First-principles data

| crystal | system | functional | av. Mn–I bond distance [Å] | mean Mn–O(aqua) distance [Å] | number of hydrogen bonds accepted from the solute by outer-shell water molecules | number of H-bonds accepted by the solute from the outer waters |
|---|---|---|---|---|---|---|
| aqueous [MnI(H2O)5]⁺ | octahedral, sextet | B3LYP-D4/C-PCM with 12 explicit outer waters | 2.939 | 2.241 | 10 | 6 |